DFT results

Crystal	Space group	Functional	Remark	Result	expt.
Ti3FeRbO8	Cm	r2SCAN+U	-	formation energy -2.87 eV per atom	-
CdPbF6	R-3	DFT-r2SCAN	-	volume 15.6 Å³ per atom	-
NiNa2O2	Cmc21	DFT-r2SCAN	-	magnetic moment 0.00 μB per atom	-
In2ScNaF6	Fm-3m	DFT-PBE	-	magnetic moment 0.00 μB per atom	-
Ga2Ru2Ac	I4/mmm	DFT-r2SCAN	metallic, and in good metals electrons carry most of the heat	Debye mean of the sound speeds 1.78 km/s; highest sound speed in any direction 4.15 km/s; lowest sound speed in any direction 1.28 km/s; acoustic impedance of a polycrystal 34.5 MRayl; least lattice thermal conductivity at 300 K by Cahill's model 0.50 W/(m K)	-
SnRe2W2Ta5	R-3m	DFT-r2SCAN	-	formation energy -0.20 eV per atom	-
α-GeS	-	DD-RSH-CAM with spin-orbit coupling	-	calculated band gap 1.79 eV	band gap = 1.6 eV
Cu10Te4S13	Cm	DFT-r2SCAN	-	formation energy -0.20 eV per atom	-